Crystal & Symmetry & System & Functional & Remark & Result \\
\hline
the gas-phase dissociation BMe3(SMe2) → BMe3 + Me2S & - & - & CCSD(T)//ωB97X-D3(BJ) & not checked against measurements & 0 K bond dissociation energy 0.33 eV \\
amorphous In-Ga-Zn oxide (In:Ga:Zn = 1:4:1) & - & Ga atom (bonded to 5 O; to 4 O without the defect; 3.35 Å from the defect) at interstitial H (charge -1; as H on metal; nearest metals In at 1.8 Å, Ga at 2.2 Å, Ga at 2.5 Å, Ga at 2.7 Å and In at 2.8 Å) & LAK on r2SCAN geometries & such values missed their lab check; a learned potential made the glass; usually not the lowest form at this charge; includes a lasting rearrangement of the glass & NQCC C_Q for Ga-71 15.9 MHz \\
amorphous InZnO_x (In/Zn = 2/1) & - & In atom (bonded to 6 O at 2.06 to 2.33 Å) (the lower in coupling of 2 such), sample 6, generated by quenching, no defect introduced & r2SCAN with semicore states & such values missed their lab check, which had only other elements; a learned potential made the glass & ¹¹⁵In NMR quadrupolar coupling parameter C_Q -249 MHz \\
Mo3Al & Pm-3n & Cr3Si-type structure, in tension along [110], other stresses relaxed & DFT (PBEsol) & the same calculation in r2SCAN missed its lab check & tensile σ$_{ideal}$ (first true-stress peak) 31.5 GPa \\
fourth transition state in the aqueous cleavage of the Si-O bond of SiF3-OAl(OH)3⁻ (a cluster model of a silicate of Al) by OH⁻ & - & 3 further explicit waters, etchant at 1 mol/L, associative path; at this point: Si-O forms & B3LYP-D4/C-PCM & continuum solvation is poor at so high a charge & Si–O_LG distance (LG: leaving group) 1.753 Å; imaginary frequency (absolute value) 86 1/cm; incipient Si–O bond length 2.751 Å; angle of the bond being formed to the leaving-group bond 83 degrees \\
interfacial diffusion of P at the Cu(111)/β-Si$_3$N$_4$(0001) coincidence interface & - & 9:1 supercell match, relative rotation 0°, with the strain (-0.3% and -0.3%) applied to Si$_3$N$_4$ & DFT (r2SCAN) & this method missed its lab check; an idealized interface & diffusion activation energy along [-101], including any defect formation 1.60 eV; diffusion activation energy along [1-21], including any defect formation 1.60 eV \\
diamond-cubic Ge & Fd-3m & Sn on Ge's site next to interstitial F, at the measured lattice, charge +1, C1 but nearly Cs symmetry & DFT (PBEsol) & - & defect bond length d_F-Ge from a single-k-point calculation in the 64-site supercell 1.908 Å \\
TaAs (tantalum arsenide) & #109 & freestanding 0.59 nm (001) film, 4 atomic layers thick, inequivalent surfaces, Ta-terminated top covered by an ordered oxygen overlayer at 8.4 atoms nm⁻² & RPBE on rescaled r2SCAN geometries & - & density of states at the Fermi energy per conductor atom 0.355 states/(eV atom) \\
Mo (molybdenum) & #229 & (100) cleavage through a layer of substitutional In on Mo sites, 1 In per 4 primitive in-plane unit cells (planar density 2.52 × 10¹⁴ cm⁻²), electrically neutral cell, fracture plane between layers initially 1.58 Å apart & DFT (r2SCAN) & r2SCAN probably overstates the clean faces' magnetism & maximum local magnetic moment at a rigid opening of 2.2 Å 0.78 Bohr magnetons; maximum local magnetic moment at large rigid separation 0.94 Bohr magnetons \\
hydroxylated monoclinic ZrO2(001), with 7.5 bridging OH per nm² & - & C atom (in C6H17HfN2O; bonded to 3 H and C; one of 2 alike) of the adsorbed product of the step O-Hf(NEtMe)3* + H2O → O-Hf(NEtMe)2(OH)* + HNEtMe (earlier: Hf(NEtMe)4 binds at O-H and loses NEtMe as HNEtMe), coverage 0.93 per nm² & HSE06 ΔSCF on r2SCAN+rVV10 geometries & not checked against measurements; the product may have lower forms & C 1s XPS chemical shift with respect to C bonded to 3 H and one C in gaseous tetrakis(ethylmethylamido)hafnium -0.63 eV \\
Ca,O-codoped wurtzite Al$_{0.75}$Sc$_{0.25}$N with 2.08% of the cation sites occupied by Ca and 2.08% of the anion sites by O & - & zero stress, one Al$_{35}$Sc$_{12}$CaN$_{47}$O SQS supercell, coherent switching path through the planar layered-hexagonal structure & DFT-LDA & not checked against measurements & ferroelectric switching barrier 88.6 meV per formula unit; energy difference between the reversed and initial states at fixed dopant positions 11.4 meV per formula unit; ferroelectric polarization P$_s$ along c, half of the total reversal 2P_s 114.7 μC/cm² \\
amorphous In-Ga oxide (In:Ga = 2:1) & - & In atom (bonded to 5 O; 2.77 Å from the defect) at interstitial H (charge +1; as a hydroxyl; nearest metals Ga at 2.6 Å, In at 2.7 Å, In at 2.8 Å, In at 2.8 Å and Ga at 3.1 Å) & LAK on r2SCAN geometries & such values missed their lab check, which had only other elements; a learned potential made the glass & ¹¹⁵In NMR quadrupolar coupling parameter C_Q 107 MHz \\
gas-phase ion-pair formation e⁻ + NiF(iPr-amd) → NiF⁻ + iPr-amd⁺ (rearranged) + e⁻ & - & iPr-amd: N,N'-diisopropylacetamidinato & ωB97M-V//ωB97X-D3(BJ) & not checked against measurements; a ground state's spin is unsure; an electronic state is unsure & thermodynamic threshold (T = 0 K) 7.92 eV \\
orthorhombic (Pca2_1) ZrO$_2$(111) ferroelectric capacitor with Ru(0001) electrodes at zero bias & - & 6 cation planes thick, hcp Ru strained to fit the film, abrupt single-domain model, polarization counted from cubic fluorite, with 1/2 O added for each outermost cation at its top interface, polarized toward the top interface & r2SCAN+rVV10 & not checked against measurements; includes any change in the interface's reconstruction & energy of the oxidized interface relative to the stoichiometric one (uncorrected, referenced to O$_2$ at 0 K) -3.33 eV per O added \\
La on Hf's site near the interface of monoclinic HfO2(001) on amorphous SiO2 & - & 0.9 Å into the monoclinic HfO2 from interface 2, at a site bonded to 7 O & hybrid DFT (HSE06) & one site in one model & net spin magnetic moment in charge state 0 1 Bohr magnetons; La–O bond length, the shortest bond of the La atom, in charge state 0 2.166 Å; IAO charge on the lanthanum atom (q = 0) 1.15 e; highest Hirshfeld atomic spin density, on O, q = 0 0.74 Bohr magnetons \\
layered hexagonal (held flat) GaN with Be on 16.7% of the cation sites and Ti on 16.7% of the cation sites & - & stress-free, one quasi-random Ga32Be8Ti8N48 cell & r2SCAN+rVV10 & not checked against measurements & energy relative to the wurtzite-type (B4) structure 310.5 meV per formula unit \\
SiC & F-43m & in tension along [221], other stresses relaxed & HSE06 on r2SCAN geometries & the same calculation in r2SCAN missed its lab check & ideal tensile strength estimated at the r2SCAN peak strain 52.4 GPa \\
galena (lead sulphide) & #225 & substitutional Mo on the Pb site, atoms exchanged with reservoirs of the pure elements & rev-vdW-DF2 with HSE06 band edges & not checked against measurements & defect formation enthalpy with the Fermi energy at midgap 1.51 eV; favoured charge state with the Fermi energy at the middle of the band gap 1 e \\
silicon-doped zinc blende ZnO, 2.08% of cation sites, with vacancy compensation on 2.08% of cation sites & - & σ = 0, single SQS configuration, Zn$_{46}$SiO$_{48}$ & HSE06 on r2SCAN+rVV10 geometries & not checked against measurements & valence band offset relative to the wurtzite phase (anion-aligned) 0.07 eV; ΔCBM vs. wurtzite, anion alignment -0.11 eV \\
(100) surface of β-ZrF$_4$ with one ZrF$_4$ unit added & - & reaction Zr(OiPr)4* → Zr(OiPr)4(g) at the added Zr atom (originally bonded to 6 F), periodic surface cell, 1.54 nm² in area & ωB97M-V//r2SCAN+rVV10 & not checked against measurements; a state may be metastable & energy required for desorption of the etch product 3.42 eV \\
InGaZnO$_4$ in the R3m structure with 11.1% Sb occupancy of the Zn positions (dopant density 1.4×10²¹ cm⁻³) & - & Ga and Zn ordered into separate layers, periodic C$_{1h}$ impurity centers in the neutral charge state, lattice vectors from r2SCAN before doping, SOC off & TASK on r2SCAN geometries & not checked against measurements; another form is close in energy, and other methods may prefer it & E$_F$ − E$_C$ (rigid-band approximation, undoped host at the same electron concentration) 1.249 eV; density of states at E$_F$ with the host bands unperturbed and E$_F$ shifted to give the same electron concentration 2.1e+21 per eV per cm³ \\
monolayer HfS2 on a polar monolayer of CuGaP2Se6 & - & √3×√3 on 1×1 cells, rotated by 30°, the polar layer strained to fit, the polar layer's dipole away from HfS2, which lies on its side without the Cu & r2SCAN+rVV10 & not checked against measurements & E$_{VBM}$(HfS$_2$) − E$_{VBM}$(polar layer) -0.783 eV; energy of the highest HfS$_2$ valence state with respect to the vacuum underneath the polar layer -6.314 eV; CBM offset ΔE$_{CBM}$ of HfS$_2$ referenced to the polar layer -0.435 eV; conduction band minimum of HfS$_2$ relative to the vacuum level below the polar layer -4.695 eV \\
the reaction Co(acac)2* → Co(CH3C(O)CHC(CH2)O)(acac)* + H* on Co/Si-terminated CoSi(100) precovered with 5.1 CH3 per nm² & - & 1.56 nm² cell, acac: acetylacetonate & rev-vdW-DF2 & this method missed its lab check on clean surfaces' barriers; any barrier to entering the layer is left out & apparent activation energy relative to the gas-phase reactant 0.24 eV \\
zinc-blende gallium(III) arsenide & - & substitutional Ag on the Ga site, ground-state structure at each charge state q & DD-r2SCAN & - & principal value of the isotropic elastic dipole tensor, P, for q = -2 and E$_F$ = E$_{VBM}$ (positive = expansive) 3.4 eV \\